DFT results

At the r2SCAN+rVV10 level, HgCd2Br4Cl2 (R-3m) shows a computed band gap of 2.5 eV.
At the DFT-r2SCAN level, Ba3Sc4O9 (R-3) shows a magnetization M of 0.0 μB per atom.
According to r2SCAN+rVV10, SrPtGe3 (I4mm) has an enthalpy of formation of -0.7 eV atom⁻¹.
At the DFT-r2SCAN level, BaBe4Si3 (P4/mmm) shows a magnetization M of 0.0 μB per atom.
According to DFT-r2SCAN, monoclinic lithium stannate (C2/c) has a volume per atom of 10 Å³ per atom.
According to HSE06, with the vacuum from r2SCAN+rVV10, the TiCl2F2(001) surface (I4/mmm) has an IP (HSE06) of 8.95 eV and an electron affinity (EA) from the HSE06 hybrid functional of 6.35 eV.
At the DFT-PBEsol level, Li2Er8H8S9 (R-3m) shows a density of 7.22 g/cc.
According to DFT-r2SCAN, Na3WO4Cl (P4/nmm) has a magnetization M of 0.0 μB per atom.